{"compound": "GeMoO3", "system": "sheet", "method": "DFT (PBEsol)", "calculated VBM–CBM gap [eV]": 0.00}